Computed values

formula	space group	system	functional	remark	result
W3ReS8	P-6m2	-	PBE+D3(BJ)	-	ΔEf -0.82 eV atom⁻¹
Ag2AuSn	P3m1	(0001) biaxial strain, ε∥ = +1.5%, ε⊥ = 0	DFT (LDA)	-	Fermi-surface average of vF 10.70 10⁵ m/s
ZrTaSiGe	Pmm2	-	MS2	-	density of states N(E) averaged over approximately EF ± 0.2 eV 0.411 states/eV per atom
GdPtHgMg	F-43m	at a pressure of 1.5 GPa	DFT (PBE)	-	a 6.958 Å; ρ 11.38 g/cm3; average distance from each atom to its closest neighbor 3.013 Å; shortest bond length from Gd to its first coordination sphere 3.013 Å; longest center-to-vertex distance in the Gd coordination polyhedron 3.013 Å; volumetric strain -1.774 %
WMoS2Te2	P3m1	(0001) biaxial strain, ε∥ = -3%, ε⊥ = 0	PBE+D3(BJ)	-	average distance from each atom to its closest neighbor 2.524 Å; shortest bond length from S to its first coordination sphere 2.391 Å; longest center-to-vertex distance in the S coordination polyhedron 2.419 Å
MgZnTe2	P-4m2	+3% (001) biaxial strain	DFT (PBEsol)	doubtful	direction-averaged optical dielectric constant 7.245; n_avg (long-wavelength limit, mean over directions) 2.692
InAsO4 (indium orthoarsenate)	P3_121	(0001) biaxial strain, ε∥ = +2.4%, ε⊥ = 0	HSE06@PBE	-	calculated Eg^dir 4.303 eV
MgS	P63mc	-	HSE06@PBE	-	calculated energy gap 4.49 eV
In3GaSe4	P3m1	-1% (0001) biaxial strain	PBE+D3(BJ)	-	a 3.922 Å; cell parameter along the c axis 16.70 Å; ρ 5.449 g/cm3; average distance from each atom to its closest neighbor 2.607 Å; shortest bond length from In to its first coordination sphere 2.625 Å; longest center-to-vertex distance in the In coordination polyhedron 2.786 Å
Li2MgPb	Fm-3m	-	DFT (r2SCAN)	-	density of states N(E) averaged over approximately EF ± 0.2 eV 0.224 states/eV per atom; Fermi-surface average of vF 8.776 10⁵ m/s
Rb2SiBrI5	I4mm	-	DFT (r2SCAN)	doubtful	hole effective mass (harmonic mean over directions) 0.861 m0
LaBiAl2O6	P-3m1	at the lattice parameters of LaYAl2O6	revTPSS	-	calculated Eg^dir 2.639 eV